DFT results

[ωB97M(2)//PBE0-D3(BJ)] gaseous CoCl3: energy of the broken-symmetry triplet relative to the quintet = 79.8 kJ/mol